{"formula": "Ge13C", "sg": "I-4m2", "case": "neutral Ge vacancy (site 6 of 7), 28-atom cell", "xc": "BEEF-vdW", "average DOS within approximately ±0.4 eV of the Fermi level [states/eV per atom]": 0.220}
{"formula": "NiCo4Fe3B4", "sg": "Amm2", "case": "Zn substituting for Fe (ZnFe) (next to 4 B, 6 Co, 4 Fe and 1 Ni), 1 in 9", "xc": "HSE06", "average DOS within approximately ±0.4 eV of the Fermi level [states/eV per atom]": 0.262, "DOS spin polarization near E_F [%]": -15.26, "total magnetization of the cell [Bohr magnetons]": 40.22, "maximum spin magnetic moment on a single atom [Bohr magnetons]": 2.989}
{"formula": "Hf4GeSi", "sg": "P4/mcc", "case": "Ti substituting for Hf (TiHf), 1 in 16", "xc": "r2SCAN+SOC", "average DOS within approximately ±0.4 eV of the Fermi level [states/eV per atom]": 0.417}
{"formula": "Cu2Au", "sg": "P63/mmc", "case": "neutral interstitial C (C_{i}), 36-atom cell", "xc": "HSE06", "average DOS within approximately ±0.4 eV of the Fermi level [states/eV per atom]": 0.236}
{"formula": "In2Rh3Y3", "sg": "P63/mcm", "case": "Ag substituting for In (AgIn), 1 in 8", "xc": "r2SCAN+D3(BJ)", "average DOS within approximately ±0.4 eV of the Fermi level [states/eV per atom]": 0.612}
{"formula": "Sr2WAgO6", "sg": "C2/m", "case": "Ca substituting for Sr, 1 in 6", "xc": "PBEsol", "average DOS within approximately ±0.4 eV of the Fermi level [states/eV per atom]": 0.227}
{"formula": "ZnRuTi2", "sg": "P4/mmm", "case": "Al substituting for Zn (AlZn), 1 in 8", "xc": "OFR2", "average DOS within approximately ±0.4 eV of the Fermi level [states/eV per atom]": 0.557}
{"formula": "HgCd3Ca4Ge4", "sg": "I-42m", "xc": "SG4", "average DOS within approximately ±0.4 eV of the Fermi level [states/eV per atom]": 0.288, "enthalpy of mixing ΔH_mix from the P4/nmm end members CaHgGe and CaCdGe [meV/atom]": -2.747}
{"formula": "NiMoB2", "sg": "P21/m", "case": "neutral Ni vacancy (VNi), 32-atom cell", "xc": "PBEsol", "average DOS within approximately ±0.4 eV of the Fermi level [states/eV per atom]": 0.314}
{"formula": "manganese aluminum", "sg": "Pm-3m", "xc": "HSE06", "average DOS within approximately ±0.4 eV of the Fermi level [states/eV per atom]": 0.324, "DOS spin polarization near E_F [%]": -53.37, "maximum spin magnetic moment on a single atom [Bohr magnetons]": 3.834, "observed": "MnAl (τ, P4/mmm): ordered moment = 1.94 μB (for Mn)"}
{"formula": "InAgAu", "sg": "P3m1", "case": "neutral Au vacancy (VAu) (site 2 of 4), 48-atom cell", "xc": "r²SCAN", "remark": "doubtful", "average DOS within approximately ±0.4 eV of the Fermi level [states/eV per atom]": 0.276}
{"formula": "BiSnLa6", "sg": "P4/mmm", "case": "Ga substituting for Sn (GaSn), 1 in 4", "xc": "HSEsol", "average DOS within approximately ±0.4 eV of the Fermi level [states/eV per atom]": 1.031}
{"formula": "InBPAs", "sg": "Pmm2", "case": "neutral In-on-P antisite, 32-atom cell", "xc": "HSE12s", "average DOS within approximately ±0.4 eV of the Fermi level [states/eV per atom]": 0.068}
{"formula": "Ti2CaO4", "sg": "Cmcm", "xc": "rMS-RPBEl", "average DOS within approximately ±0.4 eV of the Fermi level [states/eV per atom]": 0.400}
{"formula": "Cu6CaAs2", "sg": "P4/mmm", "case": "neutral Cu on the As site (CuAs), 36-atom cell", "xc": "r²SCAN", "average DOS within approximately ±0.4 eV of the Fermi level [states/eV per atom]": 0.300}
{"formula": "IrSrGe3", "sg": "I4mm", "case": "neutral Ge vacancy (VGe) (5-fold site), 25-atom cell", "xc": "HSE06", "average DOS within approximately ±0.4 eV of the Fermi level [states/eV per atom]": 0.311}